{"compound": "CoZr₄N₅", "space_group": "I4/m, No. 87", "method": "PBEsol", "remark": "not the ground state", "volume [Å³/atom]": 11}
{"compound": "Sb₃Al₅PAs₇", "space_group": "Pm, No. 6", "method": "PBEsol", "formation energy [eV/atom]": -0.1}
{"compound": "Cr₂GaC MAX phase", "system": "+3% [0001] uniaxial strain, lateral dimensions fixed", "method": "LAK", "density of states within about 0.2 eV of the Fermi level [states/eV per atom]": 0.653}
{"compound": "Sb₂Se₃", "space_group": "R3̄c, No. 167", "method": "r2SCAN", "calculated band gap [eV]": 0.4, "experiment": "Sb2Se3 (phase not stated): band gap = 1.2 eV (direct, approximate value)"}
{"compound": "VCdI4", "space_group": "C2/m", "method": "r2SCAN+D3(BJ)", "formation energy [eV/atom]": -1.0}
{"compound": "SrLaRu₂Ge₂", "space_group": "P4mm, No. 99", "system": "shear strain of +2.25% between the [100] and [001] directions", "method": "HISS", "density of states within about 0.2 eV of the Fermi level [states/eV per atom]": 0.539, "energy relative to the unstrained cell [meV/atom]": 1.024, "shear stress [GPa]": 0.643}
{"compound": "ZrGeO₄", "space_group": "Cmmm, No. 65", "method": "LDA", "formation energy [eV/atom]": -2.8}
{"compound": "BaSrTiS4", "space_group": "P21/m", "method": "HSE06", "calculated band gap [eV]": 3.2}
{"compound": "RhCo₃", "space_group": "P6̄m2, No. 187", "method": "HSE06", "calculated band gap [eV]": 0.0}
{"compound": "Cd2LuSbO6", "space_group": "C2/m", "system": "on the lattice of Ca2LuSbO6", "method": "HSE06", "calculated band gap [eV]": 3.0}
{"compound": "V₂CrMo", "space_group": "P4/mmm, No. 123", "method": "HSE06", "formation energy [eV/atom]": 0.2}
{"compound": "Hf₂FeCo₆", "space_group": "C2/m, No. 12", "method": "PET-OMat-S (machine-learned potential)", "volume [Å³/atom]": 13}
{"compound": "Ba₂PtCuZn₆", "space_group": "Fm3̄m, No. 225", "method": "PBEsol", "remark": "doubtful", "density of states within about 0.2 eV of the Fermi level [states/eV per atom]": 0.620}
{"compound": "Cr₄Al₃", "space_group": "I4/mmm, No. 139", "system": "(001)-plane biaxial strain: +0.8%", "method": "PBEsol", "volume [Å³/atom]": 13}
{"compound": "ordered In₀.₂₅Ga₀.₇₅P", "space_group": "P3m1, No. 156", "system": "(101̄0)-plane biaxial strain: -3%", "method": "GFN1-xTB (tight binding)", "energy relative to the unstrained cell [meV/atom]": 19.64, "mean in-plane stress, positive in tension [GPa]": -4.667}
{"compound": "Sb₈Se₅STe₆", "space_group": "Cm, No. 8", "method": "rev-vdW-DF2", "remark": "doubtful: the gap is so narrow that the bands may be inverted", "hole mass (harmonic mean over directions) [m_e]": 0.163}